Computed values

PBEsol gives Br2 Cl1 Ge3 I6 Rb3 (Cm, #8) (under biaxial strain of -0.75% in the (001) plane) a hole effective mass (harmonic mean over directions) of 0.076 m₀, a total energy per atom referenced to zero strain of 0.403 meV per atom and an average in-plane stress (tensile positive) of -0.192 GPa.
PBEsol gives a nanosheet of Hf1 O2 a hole effective mass (harmonic mean over directions) of 1.581 m₀.
LDA gives Hf1 O6 Sn1 Sr2 (I4/m, #87) (remark: doubtful) a hole effective mass (harmonic mean over directions) of 2.507 m₀.
RPBE predicts that Al2 As1 P1 (R3m, #160) has a hole effective mass (harmonic mean over directions) of 0.287 m₀.
PBEsol gives SnSi6C7 (R3m) (at 2 GPa) a hole effective mass (harmonic mean over directions) of 0.570 m₀.
PW91 predicts that Cl2 H1 Mg1 Na1 (P2/m, #10) has a hole effective mass (harmonic mean over directions) of 1.820 m₀.
PBEsol gives Al2 Ga2 N5 Sc1 (P1, #1) a hole effective mass (harmonic mean over directions) of 0.554 m₀.
PBEsol gives cubic perovskite YAlO₃ (Pm-3m, #221) a hole effective mass (harmonic mean over directions) of 0.723 m₀.
PBEsol+U gives Ca1 S6 Sb2 Ti1 (R3, #146) a hole effective mass (harmonic mean over directions) of 0.546 m₀.
PBE predicts that cubic perovskite BaTiO₃ (under biaxial strain of -4.5% in the (110) plane) (remark: doubtful) has a hole effective mass (harmonic mean over directions) of 0.560 m₀.
PBE+D3(BJ) predicts that Ge5 N8 Si1 (F-43m, #216) (+4.5% [111] uniaxial strain, lateral dimensions fixed) (remark: doubtful) has a hole effective mass (harmonic mean over directions) of 1.039 m₀.
PBE gives HfGe2SiO8 (P2) (remark: doubtful) a hole effective mass (harmonic mean over directions) of 1.623 m₀.
PBE+D3 predicts that Al2 Ga1 In1 O6 (Cm, #8) (-2% axial strain in the [100] direction) (remark: doubtful) has a hole effective mass (harmonic mean over directions) of 0.905 m₀.
PBEsol gives In1 N3 Sc2 (P-3m1, #164) (under biaxial strain of +2% in the (10-10) plane) a hole effective mass (harmonic mean over directions) of 0.419 m₀, a total energy per atom referenced to zero strain of 11.86 meV per atom and an average in-plane stress (tensile positive) of 7.873 GPa.
PBEsol gives Li16 Nb1 O1 P8 Ta1 (R3, #146) (under biaxial strain of +0.5% in the (0001) plane) (remark: doubtful: the k-points may have missed a band edge, or a crossing of bands) a hole effective mass (harmonic mean over directions) of 1.104 m₀.
PBEsol gives Al2 As1 Ga2 Sb3 (R3m, #160) (-0.75% axial strain in the [0001] direction) a hole effective mass (harmonic mean over directions) of 0.096 m₀, a total energy per atom referenced to zero strain of 0.479 meV per atom and a uniaxial stress (tension positive) of -0.751 GPa.